First-principles data

r2SCAN+D3(BJ) gives a free-standing 2D crystal of TaNbCSe2 (P3m1, trigonal) (2 monolayers) (remark: doubtful) a near-Fermi-level density of states (DOS, window half-width ≈ 0.2 eV) of 0.226 states/eV per atom.
HISS gives a (110)-oriented NbVRu2 surface (P4/mmm, tetragonal) (t_film = 8.2 Å) (remark: doubtful: it includes the strain energy of another functional's geometry) a surface energy of 3.1 J/m2.
HSE06 predicts that Se incorporated on the O sublattice (site 8 of 9) in wollastonite-type CaGeO3 (sublattice concentration 1/18) has a cell parameter a of 7.481 Å, a b-axis lattice constant of 7.661 Å, a unit-cell edge length c of 8.158 Å, an average distance from the dopant site to its 2 nearest neighbors of 2.335 Å and a relative change in volume per atom of 2.880 %.
PBEsol gives a sheet of Hf3ZrSeTe7 a work function φ of 4.8 eV.
r²SCAN predicts that Pd5AuInBi (Immm, orthorhombic) has an atomic volume of 17 A^3/atom.
LDA predicts that TaV5Nb (P-1) (remark: doubtful: it includes the strain energy of another functional's geometry) has an alloy formation enthalpy from the R-3 parent compounds Ta6Nb and V6Nb of 25.11 meV/atom.
HSE06 gives Sb incorporated on the Si sublattice in Al2SiO5 (Pnnm, orthorhombic) (sublattice concentration 1/4) a cell parameter a of 7.834 Å, a b-axis lattice constant of 7.965 Å, a unit-cell edge length c of 5.670 Å, an average distance from the dopant site to its 4 nearest neighbors of 1.912 Å and a relative change in volume per atom of 3.495 %.
r²SCAN predicts that a (100)-oriented AuAg2SiSe4 surface (I-42m, tetragonal) (t_film = 8.7 Å) has a work function φ of 6.0 eV.
r²SCAN gives a (010)-oriented Ca2GaAl2 surface (C2/m, monoclinic) (t_film = 8.9 Å) a surface energy of 0.9 J/m2.
HSE06 gives Si6C5Ge (C222) a calculated maximum bandgap in the neighbourhood of the Fermi energy of 0.894 eV and a calculated HOMO-LUMO energy gap ΔEHL of 0.894 eV.
r²SCAN predicts that a (100)-oriented LaNbPO surface (P4/nmm, tetragonal) (t_film = 10.0 Å) has a mean nearest-neighbor separation of 2.398 Å, a slab thickness between the outermost nuclei of 8.185 Å and a shortest interatomic distance of 2.246 Å.
HSE06 predicts that Mg3HfMn2N6 (C2/m, monoclinic) (remark: not the ground state) has an orientationally averaged effective hole mass (harmonic average) of 0.643 m0 and a max. atomic spin moment ms of 3.151 μ_B.
r²SCAN gives a (001) film of TaNb2 (about 10 Å thick, with V for the outermost Nb) a near-Fermi-level density of states (DOS, window half-width ≈ 0.2 eV) of 1.120 states/eV per atom.
HSE06 gives a film with its surfaces parallel to the (100) planes of Pd4AgSn (slab thickness of about 8 Å, indexed in the ordered cell, Pd atoms nearest the surface replaced with Cu) a calculated VBM–CBM gap of 0.0 eV.
r²SCAN predicts that a (11-20)-oriented Ag6InAl surface (R-3, rhombohedral) (t_film = 7.6 Å) has a near-Fermi-level density of states (DOS, window half-width ≈ 0.2 eV) of 0.327 states/eV per atom.
r²SCAN predicts that Sn incorporated on the Ti sublattice (site 1 of 2) in Ti4BiN2S (P-6m2, hexagonal) (sublattice concentration 1/16) has a substitutional energy of 6.2 eV.